* Pt₃Zn₂ (R-3m, rhombohedral): HSE06 density of states within about 0.2 eV of the Fermi level 0.390 states/eV per atom
* La₂PdCuGe₂ (P-6m2, hexagonal): optB88-vdW density of states within about 0.2 eV of the Fermi level 0.562 states/eV per atom
* MoIr, (110) film, about 10 Å thick ({100} on the underlying cubic axes), with Rh for the outermost Ir: r2SCAN density of states within about 0.2 eV of the Fermi level 0.908 states/eV per atom
* LaSc₂Ga₂ (I4/mmm, tetragonal), (100) face, 4.4 Å thin film: PBEsol density of states within about 0.2 eV of the Fermi level 1.095 states/eV per atom
* AgGa₄Al₃ (C2/m, monoclinic): PBEsol density of states within about 0.2 eV of the Fermi level 0.389 states/eV per atom
* Sr₃Cu₄Al₂ (C2/m, monoclinic), (110) face, 16.0 Å thin film: SG4 density of states within about 0.2 eV of the Fermi level 0.647 states/eV per atom
* Hf2S3, (010) film, about 11 Å thick, with Se for the outermost S: PBEsol density of states within about 0.2 eV of the Fermi level 0.380 states/eV per atom
* LaIrAs2, (11-20) film, about 10 Å thick (on the ordered crystal's own axes): r2SCAN density of states within about 0.2 eV of the Fermi level 0.430 states/eV per atom
* TiIrPt (P6₃/mmc, hexagonal), (10-10) face, 11.3 Å thin film: r2SCAN density of states within about 0.2 eV of the Fermi level 0.558 states/eV per atom
* Mg3ZnGa4 (Immm): PBEsol density of states within about 0.2 eV of the Fermi level 0.364 states/eV per atom, shear modulus (Hill average) 16.47 GPa, Young's modulus (Hill average) 44.79 GPa, Poisson's ratio (Hill average) 0.360, longitudinal speed of sound in a polycrystal 3.991 km/s, transverse speed of sound in a polycrystal 1.867 km/s
* Sc5IrNi4 (P4/mmm), (110) surface, 8.8 Å film: HSE06 density of states within about 0.2 eV of the Fermi level 0.406 states/eV per atom
* rhombohedral Po, (10-11) face, 13.1 Å thin film: SG4 density of states within about 0.2 eV of the Fermi level 0.544 states/eV per atom
* In₂Au₂Sn (P2₁/m, monoclinic), (010) face, 4.7 Å thin film: r2SCAN density of states within about 0.2 eV of the Fermi level 0.638 states/eV per atom
* In₃PAs₂ (P-3m1, trigonal): r2SCAN (remark: doubtful) density of states within about 0.2 eV of the Fermi level 0.481 states/eV per atom
* La₂Pd₆Al (R-3m, rhombohedral): PBEsol density of states within about 0.2 eV of the Fermi level 0.338 states/eV per atom
* Y₅Ir₂, film, in (001) orientation,, thickness of about 7 Å, with substitution of the outermost Ir by Co: HSE12+SOC density of states within about 0.2 eV of the Fermi level 0.667 states/eV per atom
* SrPtAuSn₂ (P4/nmm, tetragonal), (100) face, 9.4 Å thin film: BLYP (remark: doubtful) density of states within about 0.2 eV of the Fermi level 0.532 states/eV per atom
* BaPt₂Sb₂ (C2/m, monoclinic): LDA density of states within about 0.2 eV of the Fermi level 0.562 states/eV per atom
* HfTi₂O (Cmmm, orthorhombic), (100) face, 6.9 Å thin film: r²SCAN+D3(BJ) density of states within about 0.2 eV of the Fermi level 0.999 states/eV per atom
* Nb₆Mo (C2/m, monoclinic): PBEsol density of states within about 0.2 eV of the Fermi level 1.219 states/eV per atom, shear modulus (Hill average) 34.26 GPa, Young's modulus (Hill average) 97.05 GPa, Poisson's ratio (Hill average) 0.416, longitudinal speed of sound in a polycrystal 5.141 km/s, transverse speed of sound in a polycrystal 1.947 km/s
* YIr₂O₆ (P-31m, trigonal), (11-20) face, 7.8 Å thin film: MS-B86bl (remark: not the ground state) density of states within about 0.2 eV of the Fermi level 0.322 states/eV per atom, spin polarisation near the Fermi level -30.03 %
* CaLaCo₄Ge₄ (P4/mmm, tetragonal): PBEsol density of states within about 0.2 eV of the Fermi level 0.719 states/eV per atom, shear modulus (Hill average) 66.02 GPa, Young's modulus (Hill average) 166.5 GPa, elastic constant C11 201.2 GPa, elastic constant C12 71.24 GPa, elastic constant C13 86.35 GPa
* Hf₃Co₂Au₃ (P-62m, hexagonal), (10-10) face, 6.0 Å thin film: PBEsol density of states within about 0.2 eV of the Fermi level 0.648 states/eV per atom
* RuIrCo₃ (Imm2, orthorhombic): HISS density of states within about 0.2 eV of the Fermi level 0.359 states/eV per atom, spin polarisation near the Fermi level -16.98 %, largest spin moment on one atom 2.160 μB
* RhPt₃ (I4/mmm, tetragonal): r2SCAN density of states within about 0.2 eV of the Fermi level 1.782 states/eV per atom, mean Fermi velocity 3.616 10⁵ m/s
* LaAu2GaSi (P4/nmm), (100) surface, 8.7 Å film: r²SCAN+D3(BJ) density of states within about 0.2 eV of the Fermi level 0.547 states/eV per atom
* EuPd3 (Pm-3m): HSE06 density of states within about 0.2 eV of the Fermi level 0.523 states/eV per atom, spin polarisation near the Fermi level 57.27 %, largest spin moment on one atom 6.145 μB
* Ca₂Sc₂Sb₂P (I4/mmm, tetragonal), (100) face, 9.7 Å thin film: HSE06 density of states within about 0.2 eV of the Fermi level 0.310 states/eV per atom
* V₈W (I4/mmm, tetragonal): SG4 density of states within about 0.2 eV of the Fermi level 1.559 states/eV per atom
* Cr₅NiS₈ (P-1, triclinic), (100) face, 10.1 Å thin film: PBEsol (remark: not the ground state) density of states within about 0.2 eV of the Fermi level 0.662 states/eV per atom, spin polarisation near the Fermi level 14.12 %, largest spin moment on one atom 2.252 μB
* Ti3SnC (P4/mbm), (100) surface, 5.9 Å film: r²SCAN+SOC density of states within about 0.2 eV of the Fermi level 1.192 states/eV per atom
* Sc₂ZrN₃ (Immm, orthorhombic): HSE12s density of states within about 0.2 eV of the Fermi level 0.161 states/eV per atom